Simulation summary

We ran hybrid DFT (HSE06) on beta-sodium ferrite and found that its theoretical min. direct gap is 4.69 eV and its mass density is 3.38 g/cm³. Experiment gives it a density of 3.36 g/cm³ (β, orthorhombic, calculated from X-ray cell).
When PbCdTeO6 in P312, #149 is calculated with hybrid DFT (HSE06), the theoretical min. direct gap is 2.53 eV.
When NaAg(CN)2 in C2/m, #12 is calculated with hybrid DFT (HSE06), the theoretical min. direct gap is 3.92 eV.
When Ra3Sm4O9 in R32, #155 is calculated with hybrid DFT (HSE06) (remark: 4f levels left out), the theoretical min. direct gap is 4.19 eV.
When Li2BeGeO4 in I-4, #82 is calculated with hybrid DFT (HSE06), the theoretical min. direct gap is 6.53 eV.
When defect chalcopyrite mercury gallium sulfide is calculated with hybrid DFT (HSE06), the theoretical min. direct gap is 2.66 eV. As measured, HgGa2S4 (I-4) has a smallest direct gap of 2.84 eV (thiogallate, 300 K, optical).
We ran hybrid DFT (HSE06) on Tm(SeO3)Br in P2_1/m, #11 (remark: 4f levels left out) and found that its theoretical min. direct gap is 5.56 eV.
When KMgAs in P6_3/mmc, #194 is calculated with HSEsol, the theoretical min. direct gap is 1.43 eV, the mass density is 2.66 g/cm³ and the formation energy with respect to competing phases is 154 meV/atom.